Within HSE12, In_Cd in Bi1 Br6 Cd1 Cs1 (space group P312, No. 149) (1 in 6) is found to have a calculated widest gap near the Fermi level of 2.108 eV, a calculated gap between filled and empty levels of 1.293 eV, a net spin moment of the cell of 1 μB and a largest spin moment on one atom of 0.438 μB.